{"formula": "amorphous InGaZnO4", "case": "O atom (bonded to 1 In, 1 Ga and 2 Zn; 2.50 Å from the defect) at an O vacancy holding one H (charge +1; as H on metal; the missing O was bonded to 3 In and 1 Zn; nearest metals Zn at 2.1 Å, In at 2.1 Å, In at 2.6 Å, In at 2.8 Å and Ga at 3.0 Å)", "xc": "LAK on r²SCAN geometries", "remark": "such values missed their lab check; a learned potential made the glass; the structure isn't a minimum in HSE06; the sign means little, as η is near 1", "nuclear quadrupole coupling constant C_Q of ¹⁷O [MHz]": 2.56}